Compound  System  Method  Remark  Specific resistance added to the clean boundary's [fΩ m²]  Specific resistance [fΩ m²]  Mean electron reflection probability [%]  Landauer conductance per area [×10¹⁵ S/m²]
Al at the Σ3 [1-10] symmetric tilt grain boundary with (111) boundary plane in bcc W  W-site substitution, solute areal density 5.75 nm⁻²  LAK + Landauer transport  the same calculation in r2SCAN missed its lab check on pure metals' clean boundaries; the solute changed the boundary's structure; may not be converged  1.39  3.06  69.3  0.2262